Computed values

DD-r2SCAN gives the point defect Sc_Hf in ordered Hf0.5Zr0.5O2 (Pc, monoclinic) (spin state with total moment 2 μB for defect charge +1 and 1 μB for defect charge 0) (remark: the same atoms are lower as another defect; the host itself traps this carrier about as well) a charge-state transition level (0/+1) referenced to the VBM of 0.91 eV and a charge-state transition level (0/+1) under the CBM of 5.42 eV. PBEsol on r2SCAN+rVV10 geometries predicts that the 10-cation-layer free-standing (110) slab of NaCl-type AlN (Fm-3m) (2×2 slab, coverage of 5 H2O per 46 Å² on each face) (remark: the same calculation in r2SCAN+rVV10 missed its lab check) has an E_surf (mean of both faces, relative to the crystal and free H2O at 0 K) of -2.45 J/m^2 and a ΔE per adsorbed H2O with respect to the clean film (negative when adsorption is favored) of -3.369 eV.